Simulation summary

Task: estimate the optB88-vdW//r2SCAN+rVV10 result for the reaction C6H13S* + H2O → HexSH + OH* at a full inhibitor layer of hexanethiol (bound by HexSH + OH* → C6H13S* + H2O; 4.2 per nm²) on amorphous HfO$_{2}$ with 6.7 OH/nm² (1.19 nm² cell) (remark: r2SCAN+rVV10 missed its lab check on layers' densities and losses; one patch of a glass that a learned potential made).
Answer: activation barrier (from the adsorbed state) 0.98 eV, transition-state energy (relative to the separated reactants) 0.31 eV, reaction energy (from the separated reactants to the adsorbed products) 0.26 eV, reaction energy (from the separated reactants to the separated products) 0.67 eV and desorption energy of the gaseous product 0.41 eV

Q: What does DFT-r2SCAN give for a Zn atom (bonded to 3 O; to 4 O without the defect; 1.87 Å from the defect) at an O vacancy (charge 0; the missing O was bonded to 1 Ga and 2 Zn; nearest metals Ga at 1.5 Å, Zn at 1.7 Å, Zn at 1.9 Å, Ga at 2.7 Å and Ga at 2.7 Å) in amorphous InGaZnO$_{4}$ cooled from the melt at 270 K/ps (remark: not checked against measurements; a learned potential made the glass; includes a lasting rearrangement of the glass; with the core hole its sign may differ)?
A: The initial-state Zn 1s binding-energy shift (relative to its element's mean in the defect-free film) is 0.94 eV and the initial-state Zn 1s binding-energy shift (relative to the same atom without the defect) is 1.03 eV.

Task: estimate the B2GP-PLYP-D3(BJ)//ωB97X-D3(BJ) result for the ion-pair process e⁻ + Mo(C$_{2}$H$_{4}$)(CO) → [Mo(CO)]⁻ + [C$_{2}$H$_{4}$]⁺ + e⁻ (gas phase) (remark: not checked against measurements; a ground state's spin is unsure).
Answer: thermochemical threshold energy at 0 K 11.18 eV

Q: What does r2SCAN with HSE06 band edges give for Fe$_\text{Ga}$ in gallium phosphide (in the growth that favours it most, with chemical potentials relative to the elements of -0.09 eV for Fe and -0.25 eV for Ga) (remark: an unsure finite-size correction; not checked against measurements)?
A: The formation energy with Fermi level at valence band top (charge -3) is 7.22 eV.

Q: What does DFT-r2SCAN give for S on As's site in zinc-blende GaAs (space group F-43m)?
A: The Bader charge of the S atom (defect charge +1) is -0.94 e.

Task: estimate the scalar-relativistic CCSD(T) result for the Cl–Ti pair (neutral atoms, isolated) (lowest electronic state found, relative to the separate atoms) (remark: not checked against measurements).
Answer: interaction energy (2 Å apart) -3.523 eV

Q: What does DFT-PBEsol give for a single Mn adatom on the Cu(111) surface (remark: the same calculation in r2SCAN+rVV10 missed its lab check on metal adatoms)?
A: The adsorption energy from the free atom (negative if bound) is -2.848 eV.

Q: What does transition-state theory on ωB97M(2)//PBE0-D3(BJ) give for the gas-phase reaction B(iPr)3 → BH(iPr)2 + propene (remark: not checked against measurements)?
A: The log10 of the high-pressure rate constant in s⁻¹ (200 °C) is -2.2, the log10 of the high-pressure rate constant in s⁻¹ (300 °C) is 0.4 and the log10 of the high-pressure rate constant in s⁻¹ (400 °C) is 2.3.

Q: What does DFT-PBEsol give for carbon interstitial impurity at the Σ3 (111)[1-10] symmetric tilt grain boundary of CsCl-type RuAl (one solute atom per 0.62 nm²) (remark: not checked against measurements)?
A: The segregation energy from an interstitial site in bulk RuAl (negative if bound) (most stable site) is 0.28 eV.

Q: What does r2SCAN+rVV10 give for CH$_{4}$* on rutile SnO$_{2}$(110) fluorinated with 4.7 on-top and 4.7 bridging F per nm² (coverage 0.78 per nm², intact)?
A: The deformation energy of the surface is 0.00 eV, the deformation energy of the adsorbate is 0.00 eV, the interaction energy of the deformed adsorbate and surface is -0.17 eV, the nonlocal dispersion term of the adsorption energy is -0.11 eV, the zero-point energy change on adsorption is 0.03 eV and the highest harmonic wavenumber of the adsorbate is 3150 cm-1.

Task: estimate the HSE06//r2SCAN+rVV10 result for formerly bare MgO(100) after exchanging 5.7 O per nm² for Br at 2 Br per O (1.41 nm² cell) (remark: a rebuilt layer, which a real surface needn't reach).
Answer: shift of the vacuum level from the unmodified surface (against the potential deep in the slab) 2.13 eV

Task: estimate the DFT-PBEsol result for Hf$_{0.5}$Zr$_{0.5}$O$_{2}$ in the polar orthorhombic Pca2_1 structure with La replacing 12.5% and Ge replacing 6.25% of the cations, charge-balanced by vacancies on 3.12% of the O sites (stress-free, one quasi-random Hf13Zr13La4Ge2O62 cell, single domain, axis 1 the long one and 3 along the polarization as counted from fluorite) (remark: not checked against measurements).
Answer: piezoelectric constant e33 -0.42 C/m², piezoelectric constant e31 -0.24 C/m², piezoelectric constant e32 -0.39 C/m², piezoelectric constant e15 0.27 C/m² and piezoelectric constant e24 0.98 C/m²

Task: estimate the r2SCAN molecular dynamics result for one impact of a neutral 25 eV He atom on monolayer MoS$_{2}$ (incident along the normal, aimed at a point 0.1 Å from the highest Mo atom, on a line that passes 1.77 Å from S at the top and 1.80 Å from S at the top, slab at 0 K, depths below the host's highest atom, negative above it) (remark: one trajectory, not a mean).
Answer: kinetic energy of the slab (at 0.4 fs) 0.00 eV, kinetic energy of the slab (at 2.3 fs) 0.00 eV, kinetic energy of the slab (at 4.2 fs) 0.00 eV, kinetic energy of the slab (at 6.1 fs) 0.02 eV, kinetic energy of the slab (at 8.3 fs) 0.10 eV and kinetic energy of the slab (at 10.2 fs) 0.78 eV

Task: estimate the DFT-HSE06 result for Si$_\text{Zr}$ in monoclinic zirconia (space group P2$_{1}$/c, monoclinic) (net spin 0 μB at charge 0 and 1 μB at charge -1, in a metastable form at charge 0) (remark: the host also self-traps holes; such energies were too low in their lab check).
Answer: vertical emission energy if radiative (hole capture at charge -1) 2.51 eV

Q: What does PBE0-D3(BJ)/SMD//B3LYP-D4 give for the aqueous cleavage of the Si-F bond of SiH2(SiH3)-F (a cluster model of silicon after a halogen's etch) by OH⁻ (3 further explicit waters, etchant at 1 mol/L, associative path) (remark: this method missed its lab check; no saddle was found, so a constrained structure stands in for it; in ωB97M-V/SMD it lies below a neighboring minimum, so is no barrier from that side)?
A: The Gibbs energy of the first transition state relative to the separated reactants (Si-O forms and H transfer, 25 °C) is 33.6 kJ/mol.

Q: What does CCSD(T)//ωB97X-D3(BJ) give for the gas-phase dissociative electron attachment e⁻ + GeH2(OMe) → GeH2⁻ + OCH3 (remark: not checked against measurements)?
A: The thermochemical threshold energy at 0 K is 1.60 eV.

Q: What does r2SCAN+rVV10 give for one Cr atom on free-standing monolayer 1H-MoTe2 with one Mo vacancy (where it lands) (remark: this method missed its lab check)?
A: The distance from the sheet's mid-plane is 2.73 Å.

Q: What does r2SCAN ΔSCF on r2SCAN+rVV10 geometries give for an O atom (bonded to Mo) of intact adsorbed MoO2Cl2 on bare TiO$_{2}$ anatase (101) surface (coverage 0.86 per nm²) (remark: not checked against measurements; partly dissociated, with a bond stretched by over 18%)?
A: The core-level O 1s binding-energy shift (relative to O bonded to Mo in gaseous MoO2Cl2) is -1.72 eV, the initial-state part of the O 1s shift (relative to O bonded to Mo in gaseous MoO2Cl2) is -0.13 eV and the final-state (screening) part of the O 1s shift (relative to O bonded to Mo in gaseous MoO2Cl2) is -1.59 eV.

Q: What does rev-vdW-DF2 give for the reaction MoO2Cl2(g) + 8 SiHCl3(g) → MoSi2(s) + 3 SiCl4(g) + 2 SiCl3OH(g) + SiCl2(g) + 6 HCl(g) (remark: this method missed its lab check, putting depositions too far uphill)?
A: The electronic reaction energy is 1.81 eV, the reaction free energy with each gas at 1 bar (200 °C) is 0.25 eV, the reaction free energy with each gas at 1 bar (300 °C) is -0.09 eV and the reaction free energy with each gas at 1 bar (400 °C) is -0.42 eV.

Task: estimate the DFT-r2SCAN result for an In atom (neighbours O at 2.06, 2.07, 2.13 and 2.13 Å; nearest metal Zn at 3.14 Å; 1.91 Å from the defect) at an O vacancy (charge +1; the missing O was bonded to 1 In, 1 Ga and 1 Zn; nearest metals Zn at 1.8 Å, In at 1.9 Å, Ga at 2.4 Å, Zn at 3.0 Å and In at 3.3 Å) in amorphous 2:1:2 indium-gallium-zinc oxide (remark: a learned potential made the glass; this form is never the stable one in HSE06).
Answer: net s spin on the atom (in its PAW sphere) 0.030 electrons, net p spin on the atom (in its PAW sphere) 0.030 electrons and net d spin on the atom (in its PAW sphere) 0.017 electrons

Task: estimate the DFT-r2SCAN result for Sc solute atom at the [0001]-tilt Σ7 (21-30) symmetric GB in hexagonal close-packed Ru (one solute atom per 0.61 nm²) (remark: only its sign was checked against measurements; the host has moments that may be an artifact).
Answer: Rice-Wang change in the work of separation per solute atom (negative if embrittling) (solute left where the cleavage finds it) 0.17 eV and change in the work of separation per area (solute left where the cleavage finds it) 0.04 J/m²

Q: What does scalar-relativistic PBE0 give for the Tc–Tl pair (neutral atoms, isolated) (lowest electronic state found, head-on collision, by centre-of-mass energy) (remark: not checked against measurements)?
A: The distance of closest approach (at 300 eV) is 0.988 Å, the distance of closest approach (at 1000 eV) is 0.744 Å and the distance of closest approach (at 3000 eV) is 0.544 Å.

Q: What does transition-state theory on optB88-vdW//r2SCAN+rVV10 (no better than guessing on published processes) give for the initial uptake of RuO4 after the inhibitor ethanethiol (100 Pa; a layer with a one-molecule gap in each cell wherever it stays) on bare TiN(100) versus amorphous Si3N4 with 4.3 NH2 and 4.3 NH per nm² (precursor at 10 Pa) (remark: r2SCAN+rVV10 missed its lab check on sticking probabilities; first steps on ideal surfaces, not a film's selectivity; one patch of a glass that a learned potential made; the slab has a lower form; this approach missed its lab check on selectivity; uptake on TiN(100) is rough)?
A: The log10 of the uptake rate on TiN(100) over that on Si3N4 (150 °C) is 7.9 and the log10 of the uptake rate on TiN(100) over that on Si3N4 (250 °C) is 7.3.

Task: estimate the HSE06 on r2SCAN+rVV10 geometries result for ZrO$_{2}$:Ti (Pca2₁, Ti on 6.25% of cation sites) (clamped to the polar phase's (001) plane at -2% biaxial strain, in its own lowest orientation, one quasi-random Zr30Ti2O64 cell) (remark: not checked against measurements).
Answer: energy relative to the polar Pca21 film -17.6 meV per formula unit

Q: What does LAK give for ZrCuGa (space group P63/mmc) (r2SCAN structure) (remark: the lattice has imaginary phonons at 295 K in one or more functionals)?
A: The ballistic conductance per area (across the (0001) plane) is 0.711 ×10¹⁵ S/m², the ballistic conductance per area (across the (10-10) plane) is 0.624 ×10¹⁵ S/m², the ballistic conductance per area (across the (11-20) plane) is 0.643 ×10¹⁵ S/m² and the ballistic conductance per area (across the (10-11) plane) is 0.696 ×10¹⁵ S/m².

Q: What does HSE06-D3(BJ)//r2SCAN+rVV10 give for the reaction O-H* + Hf(MeCp)2Me(OMe) → O-Hf(MeCp)2(OMe)* + CH4 (Hf(MeCp)2Me(OMe) = methoxo(methyl)bis(methylcyclopentadienyl)hafnium) on amorphous SiO$_{2}$ with 4.1 OH/nm² (1.45 nm² cell) (remark: r2SCAN+rVV10 missed its lab check on barriers; a lower path may exist; one patch of a glass that a learned potential made; the reference surface relaxed to a lower form; the slab has a lower form)?
A: The activation barrier (from the adsorbed state) is 0.91 eV and the transition-state energy (relative to the separated reactants) is -0.80 eV.

Q: What does r2SCAN+rVV10 give for 1T-SnS$_{2}$ monolayer, free-standing, with adjacent upper-face and lower-face S vacancies at minimum separation and one K atom (remark: this method missed its lab check; the highest hop lies on one face, not in the crossing)?
A: The energy relative to the free atom (at the transition state for passing through) is -1.34 eV, the energy relative to bulk K (at the transition state for passing through) is -0.42 eV and the energy relative to an adatom on the pristine sheet (at the transition state for passing through) is 1.40 eV.

Q: What does PBEsol ΔSCF on HSE06 geometries give for an O atom (bonded to 1 Zn at 1.95 Å and 2 Hf at 2.05 to 2.16 Å; 4.1 Å from the defect's centre; at the interface) at an O vacancy with added 2 H (charge +4; 1.2 Å into the amorphous InGaZn4O7 from the interface) in a stack of amorphous HfO2 on amorphous InGaZn4O7 (remark: atoms' shifts narrowly missed their lab check; one small model of the interface; includes a wider rearrangement of the stack; the passivant doesn't stay bonded at the defect)?
A: The core-level O 1s binding-energy shift (relative to the mean line inside the amorphous InGaZn4O7 without the defect) is -0.22 eV, the initial-state part of the O 1s shift (relative to the mean line inside the amorphous InGaZn4O7 without the defect) is -0.36 eV and the final-state (screening) part of the O 1s shift (relative to the mean line inside the amorphous InGaZn4O7 without the defect) is 0.14 eV.

Task: estimate the DFT (LDA) result for Fe-doped wurtzite AlN with Fe on 4.17% of cation sites (stress-free, one quasi-random Al46Fe2N48 cell, single domain) (remark: not checked against measurements).
Answer: elastic constant C11 388 GPa, elastic constant C12 144 GPa, elastic constant C13 116 GPa, elastic constant C33 364 GPa and elastic constant C44 112 GPa

Task: estimate the PBE0-D3(BJ)//ωB97X-D3(BJ) result for the gas-phase ion-pair formation e⁻ + Ga(OMe) → Ga⁺ + OCH3⁻ + e⁻ (remark: not checked against measurements).
Answer: thermochemical threshold energy at 0 K 8.56 eV

Task: estimate the HSE06 on r2SCAN geometries result for an O atom (bonded to 2 In and 1 Ga; to 3 In and 1 Ga without the defect; 2.47 Å from the defect) at an O vacancy holding one H (charge +1; as H on metal; the missing O was bonded to 2 In and 1 Ga; nearest metals In at 2.1 Å, In at 2.4 Å, Zn at 2.6 Å, Ga at 2.7 Å and Zn at 3.1 Å) in amorphous In-Ga-Zn oxide (In:Ga:Zn = 2:1:1) (remark: such values missed their lab check; a learned potential made the glass).
Answer: quadrupole coupling C_Q of ¹⁷O -4.49 MHz

Task: estimate the DFT-r2SCAN result for monolayer CuInP$_{2}$S$_{6}$ in the CuInP$_{2}$S$_{6}$-type structure (at +1% biaxial strain, relaxed from a polar start, dipole pointing up) (remark: not checked against measurements).
Answer: valence band maximum relative to the vacuum above -6.064 eV and conduction band minimum relative to the vacuum above -4.106 eV